When a neutral Ge vacancy (site 3 of 5) in Ge15Si [Fmm2] (32-atom cell, Ge-rich) is calculated with SCAN (remark: doubtful: it includes the strain energy of another functional's geometry), the defect formation energy is 2.9 eV.
When a neutral barium vacancy defect in barium palladium aluminum boride Ba2Pd6AlB [C2/m, No. 12] (30-atom cell, chemical potentials of the pure elements) is calculated with PBEsol, the defect formation energy is 3.3 eV.
When a neutral niobium self-interstitial in ordered Nb2In0.5Ga0.5C [P-6m2, No. 187] (32-atom cell, chemical potentials of the pure elements) is calculated with HSE06 (remark: doubtful: it includes the strain energy of another functional's geometry), the defect formation energy is 1.8 eV.
We ran PBEsol on a neutral Pt vacancy (next to 4 Mg and 8 Pt) in MgPt6Al [P4/mmm] (32-atom cell, from the pure elements) and found that its defect formation energy is 2.1 eV.
We ran PBEsol on a neutral phosphorus vacancy defect (next to 1 Ga and 3 In) in ordered In0.25Ga0.75P0.5As0.5 [P3m1, No. 156] (32-atom cell, chemical potentials of the pure elements) and found that its defect formation energy is 2.1 eV.
When a neutral O interstitial in Y3Pt12Sn [P4/mmm] (32-atom cell, from the pure elements) is calculated with SevenNet-l3i5 (machine-learned potential), the defect formation energy is 0.3 eV.
When a neutral gold vacancy defect (site 1 of 2) in intermetallic Au2Cu4Sn5Bi [P3m1, No. 156] (36-atom cell, chemical potentials of the pure elements) is calculated with r2SCAN, the defect formation energy is 1.0 eV.
We ran MACE-MPA-0 (machine-learned potential) on neutral barium on the magnesium site in intermetallic BaMg2AuZn [I4mm, No. 107] (25-atom cell, chemical potentials of the pure elements) and found that its defect formation energy is 0.9 eV.
When a neutral gallium vacancy defect (site 5 of 5) in Ga5AlAs2Sb4 [Cm, No. 8] (36-atom cell, chemical potentials of the pure elements) is calculated with PBEsol (remark: doubtful), the defect formation energy is 1.7 eV.
We ran SevenNet-0 (machine-learned potential) on neutral calcium on the zinc site in ordered Sr0.5Ca0.5ZnSi [P-3m1, No. 164] (24-atom cell, chemical potentials of the pure elements) and found that its defect formation energy is 1.3 eV.
When neutral cobalt on the iron site in intermetallic Fe2Co [I4/mmm, No. 139] (Co-rich case, periodic cell with 27 atoms) is calculated with SevenNet-0 (machine-learned potential) (remark: doubtful: it relaxed to a cell whose proportions differ from the given one's by over 8%), the defect formation energy is 0.0 eV.
We ran PBEsol on a neutral manganese self-interstitial in MnWO4 (manganese tungsten oxide) [Cmcm, No. 63] (36-atom cell, chemical potentials of the pure elements) (remark: not the ground state; doubtful: two programs disagree under PBEsol) and found that its defect formation energy is 2.2 eV.